{"compound": "B2 cobalt monoaluminide(110) slab", "space_group": "#221", "system": "6.0 Å thick layer", "method": "SevenNet-l3i5 (machine-learned potential)", "surface energy [J/m2]": 1.8}
{"compound": "orthorhombic BPC2(110) slab", "space_group": "#17", "system": "14.3 Å thick layer", "method": "PET-OMat-S (machine-learned potential)", "surface energy [J/m2]": 1.7}
{"compound": "tetragonal BaFe2P2(101) slab", "space_group": "#139", "system": "7.2 Å thick layer", "method": "PBEsol", "remark": "doubtful", "surface energy [J/m2]": 1.7}
{"compound": "orthorhombic K4NaCl5(010) slab", "space_group": "#71", "system": "9.2 Å thick layer", "method": "PET-OMAD-S (machine-learned potential)", "surface energy [J/m2]": 0.1}
{"compound": "hexagonal Ge3C(10-10) slab", "space_group": "#186", "system": "9.3 Å thick layer", "method": "LDA", "remark": "doubtful: it includes the strain energy of another functional's geometry", "surface energy [J/m2]": 0.7}
{"compound": "marcasite-type FeSe2", "space_group": "Pnnm", "system": "(100) surface, 7.1 Å film", "method": "LDA", "remark": "doubtful: it includes the strain energy of another functional's geometry", "surface energy [J/m2]": 1.9}
{"compound": "orthorhombic TiNbO4(100) slab", "space_group": "#65", "system": "9.9 Å thick layer", "method": "PBEsol", "surface energy [J/m2]": 1.0}
{"compound": "hexagonal AgRu(11-20) slab", "space_group": "#187", "system": "8.1 Å thick layer", "method": "PBEsol", "surface energy [J/m2]": 1.6}
{"compound": "Cu2Zn", "space_group": "C2/m", "system": "(100) surface, 15.7 Å film", "method": "PET-MAD-S 1.6 (machine-learned potential)", "surface energy [J/m2]": 1.6}
{"compound": "orthorhombic TaPtAl2(010) slab", "space_group": "#26", "system": "17.0 Å thick layer", "method": "PET-MAD-S 1.6 (machine-learned potential)", "surface energy [J/m2]": 2.4}
{"compound": "hexagonal cobalt monotelluride(11-20) slab", "space_group": "#194", "system": "7.9 Å thick layer", "method": "PET-OMat-S (machine-learned potential)", "surface energy [J/m2]": 0.6}
{"compound": "ferroelectric lithium metaniobate(11-20) slab", "space_group": "#161", "system": "10.3 Å thick layer", "method": "MACE-MPA-0 (machine-learned potential)", "surface energy [J/m2]": 0.9}
{"compound": "tetragonal YSc2InN4(100) slab", "space_group": "#119", "system": "9.4 Å thick layer", "method": "PET-OMAD-S (machine-learned potential)", "surface energy [J/m2]": 1.0}
{"compound": "fluorite-type AuGa2(111) slab", "system": "14.3 Å thick layer", "method": "PBE+D3(BJ)", "remark": "doubtful: it includes the strain energy of another functional's geometry", "surface energy [J/m2]": 1.0}
{"compound": "2H-LiNbS2", "space_group": "P63/mmc", "system": "(11-20) surface, 6.7 Å film", "method": "PBEsol", "surface energy [J/m2]": 1.7}
{"compound": "V2WC3", "space_group": "P-62c", "system": "(10-10) surface, 4.3 Å film", "method": "PBEsol", "surface energy [J/m2]": 3.4}